Simulation summary

compound & case & method & remark & result \\
\hline
inward diffusion of H at the Si-terminated C49-TiSi2(021) surface & axes a < c < b, the most weakly bound atom of an adsorbed layer of 9.8 H atoms/nm² (8 per cell), with the others left on the surface, from its most stable site on the surface to that up to 2.37 Å deep, no tunneling & RPBE + harmonic transition-state theory on rescaled rev-vdW-DF2 geometries and vibrations & not checked against measurements; the real surface would probably be partly covered by its own adatoms & log₁₀(k/s⁻¹) at 200 °C 1.0; log₁₀(k/s⁻¹) at 300 °C 3.1; log₁₀(k/s⁻¹) at 400 °C 4.6 \\
amorphous SiO2 with 1.4 free OH per nm² & etch step (*O)SiF3 + HF(g) → *OH + SiF4(g) (HF breaking the last Si-O back bond; once the site has reacted with 2 HF), at the Si that starts bonded to F at 1.56, F at 1.57, F at 1.58 and O at 1.59 Å, whose 1.59 Å bond breaks, 1.45 nm² cell & r2SCAN+rVV10 & one patch of a glass that a learned potential made; one site of one small amorphous model; the surface is metastable, as it has a lower form & highest occupied eigenvalue of the reacted slab, referenced to the vacuum level, with no gas-phase products present -7.47 eV; lowest unoccupied eigenvalue of the reacted slab, referenced to the vacuum level, with no gas-phase products present -1.81 eV; change in outward dipole moment per cell after the reaction step and removal of any gaseous product, relative to the surface before the step 0.40 e Å \\
gaseous GeCl2Br2 & name: dibromodichlorogermane & G0W0@ωB97X-D3(BJ)//ωB97X-D3(BJ) & - & binding energy of the occupied level numbered 7 from the HOMO, degenerate sets counted once 14.4 eV; binding energy of the occupied level numbered 8 from the HOMO, degenerate sets counted once 14.6 eV; binding energy of the occupied level numbered 9 from the HOMO, degenerate sets counted once 18.3 eV \\
amorphous 1:4:1 indium-gallium-zinc oxide & O atom (bonded to 2 In, 1 Ga and 1 Zn; 2.97 Å from the defect) at an O vacancy (charge 0; the missing O was bonded to 2 Ga and 1 Zn; nearest metals Zn at 1.3 Å, Ga at 1.5 Å, Ga at 2.9 Å, Ga at 3.2 Å and Ga at 3.3 Å) & r²SCAN & such values missed their lab check; a learned potential made the glass & C_Q(¹⁷O) -2.23 MHz; EFG asymmetry parameter η 0.78 \\
gas-phase ligand exchange MoO2I2 + (CH3)3CNH2 → MoO2((CH3)3CNH)I + HI & - & transition-state theory with Eckart tunneling on ωB97M-V//ωB97X-D3(BJ) & this method missed its lab check on rates & log10 of the bimolecular rate constant in cm³/(molecule·s) at 100 °C (high-pressure limit) -20.8; log10 of the bimolecular rate constant in cm³/(molecule·s) at 200 °C (high-pressure limit) -19.7; log10 of the bimolecular rate constant in cm³/(molecule·s) at 300 °C (high-pressure limit) -19.0; log10 of the bimolecular rate constant in cm³/(molecule·s) at 400 °C (high-pressure limit) -18.5 \\
amorphous InGaO_x (In/Ga = 1/1) & In atom (with a share of the trapped electrons; neighbours O at 2.06, 2.15 and 2.15 Å; nearest metal Ga at 2.57 Å; 1.32 Å from the defect) at an O vacancy (charge 0; the missing O was bonded to 1 In and 2 Ga; nearest metals In at 1.3 Å, Ga at 1.6 Å, In at 3.5 Å, Ga at 3.5 Å and Ga at 3.5 Å) & LAK ΔSCF on r2SCAN geometries & not checked against measurements; a learned potential made the glass; includes a lasting rearrangement of the glass & In 3d core-level binding energy shift relative to the In average in the defect-free film -0.09 eV \\
bare β-Mo2N(001) & ordered monolayer of the amine C6H7N (R-NH2 → RNH2*, R = phenyl), 3.69 molecules per nm², 2 per cell & r2SCAN+rVV10 on rev-vdW-DF2 geometries & this kind of calculation missed its lab check; r2SCAN+rVV10's magnetism here may be an artefact; such changes were mostly too negative; a ring has leant over, and binds through its carbons & work function shift ΔΦ on coating -1.26 eV \\
elementary step SiH(CH3)3* ⟶ Si(CH3)3* + H* on a Ru(0001) surface precovered with hexafluoroacetylacetonate at 1.3 nm⁻² & 1.59 nm² cell, hfac: hexafluoroacetylacetonate & harmonic transition-state theory on r2SCAN+rVV10//rev-vdW-DF2 & the same calculation in rev-vdW-DF2 missed its lab check on clean surfaces' barriers; any barrier to entering the layer is left out; no saddle was found on the path; may be too fast, as any rise to the separated fragments isn't counted & common logarithm of the reaction probability per surface collision from the gas phase at 300 °C, layer blocking not included 0.0 \\